Computed values

At the HISS level, N on O's site near the interface of amorphous SiO2 on amorphous InGaZnO4 (0.3 Å into the amorphous SiO2 from interface 1, at a site bonded to 1 In + 1 Si + 1 Zn) (remark: one site in one model; a metastable level in HSE06; includes a wider rearrangement of the stack; not converged with the cell's size; the same calculation in HSE06 missed its lab check) shows an ε(+3/+2) − E_VBM, a-InGaZnO4 of 2.70 eV, an ε(+2/+1) − E_VBM, a-InGaZnO4 of 1.59 eV and an ε(0/-1) − E_VBM, a-InGaZnO4 of 2.67 eV.
According to HISS, O_i point defect near the interface of a-Al2O3 on a-InGaZnO4 (0.5 Å into amorphous InGaZnO4 from interface 2, bonded to 1 O + 1 Zn at charge +2 and to 1 Al + 2 In + 1 Zn at charge -2) (remark: one site in one model; a metastable level in HSE06; includes a wider rearrangement of the stack; not converged with the cell's size; its depth differs with its charge; the same calculation in HSE06 missed its lab check) has an ε(-1/-2) − E_VBM, a-InGaZnO4 of 1.48 eV.
According to TASK, Zn on Hf's site near the interface of amorphous HfO2 on amorphous InGaZnO4 (0.5 Å into the amorphous HfO2 from interface 2, at a site bonded to 8 O) (remark: one site in one model; a metastable level in HSE06; the glass itself may hold the carrier; includes a wider rearrangement of the stack; involves a charge at which the stack's own anions bond to each other; not converged with the cell's size; the same calculation in HSE06 missed its lab check) has an ε(+1/0) − E_VBM, a-InGaZnO4 of 0.48 eV.